Computed values

With RPA@r2SCAN, we obtain for W3Te2S4 (P1, no. 1) an energy of formation of -0.68 eV per atom.
Experimentally, BaCO3 (witherite, Pnma) has a formation enthalpy of -1216.3 kJ/mol (298 K). With r2SCAN+D3(BJ), we obtain for BaCO3 (C2/m, no. 12) an energy of formation of -2.47 eV per atom.
With HSE06+D3(BJ), we obtain for WTiSe3Te (P3m1, no. 156) an energy of formation of -0.73 eV per atom.
With r2SCAN meta-GGA, we obtain for VNi5 (P4/mmm, no. 123) an energy of formation of -0.05 eV per atom.